Computed values

* HfTe<sub>2</sub> [P6<sub>3</sub>/mmc]: r2SCAN-L calculated electronic band gap 0.0 eV